DFT results

According to WC, L11 CuNi (R-3m, no. 166) (+1% biaxial strain parallel to (0001)) (remark: doubtful) has a N(E) within ~0.2 eV of E_F of 0.873 states/eV per atom. According to SCAN, hexagonal Co3Ti3Ge2Si (P-6, no. 174) (-1% biaxial strain parallel to (0001)) has a N(E) within ~0.2 eV of E_F of 0.629 states/eV per atom. According to PBE, hexagonal NbC (P6_3/mmc, no. 194) (under 10 GPa) has a N(E) within ~0.2 eV of E_F of 0.444 states/eV per atom, an average v_F of 5.935 10⁵ m/s and a ΔH relative to the zinc blende (B3) phase of -482.7 meV/atom. According to MS2, L12 PdFe3 (Pm-3m, no. 221) has a N(E) within ~0.2 eV of E_F of 1.021 states/eV per atom, an average v_F of 3.220 10⁵ m/s, a degree of spin polarisation around E_F of -72.06 % and a largest local magnetic moment (spin contribution) of 2.812 Bohr magnetons. At the PBE level, a two-dimensional crystal of NbS2 shows a N(E) within ~0.2 eV of E_F of 0.887 states/eV per atom. At the PBE level, Ti3Co3Si2Ge (P-6) shows a N(E) within ~0.2 eV of E_F of 0.792 states/eV per atom, a degree of spin polarisation around E_F of 3.43 % and a largest local magnetic moment (spin contribution) of 0.108 Bohr magnetons. According to LDA, Hf3TaC4 (P4/mmm) has a N(E) within ~0.2 eV of E_F of 0.188 states/eV per atom. At the LDA level, a two-dimensional crystal of WTaSe4 (+2.25% in-plane biaxial strain) shows a N(E) within ~0.2 eV of E_F of 0.502 states/eV per atom.